DFT results

compound & case & functional & remark & d(Ga–Br) of the new bond in the product [angstrom] \\
\hline
bare In0.5Ga0.5As(110) & etch step *Ga + *AsH2 + HBr(g) → *Ga-Br + AsH3(g) (HBr turning AsH2 into AsH3, with its Br going to Ga; once the site has reacted with 2 HBr), 1.46 nm² cell & r2SCAN+rVV10 & the alloy is an ordered stand-in & 2.35 \\